Calculated properties

DFT (PBEsol) gives the band of the bend of OH bonded to Hf (mixed with the torsion of OH bonded to Si; one mode per cell) at the reacting site after the step Hf-O-H* + AlMe3 → Hf-O-AlMe2* + CH4 (earlier: HfCl4 binds at O-H and loses Cl as HCl, then H2O replaces the grafted group's Cl with OH, releasing HCl (three times)) on α-cristobalite SiO2(101) with 4.9 single silanols per nm² (1.6 nm² cell) (remark: not checked against measurements; the product may have lower forms; less sure, as it couples to atoms that were held; rough, from few k-points) an infrared intensity (per cell, summed over both in-plane directions) of 71 km/mol.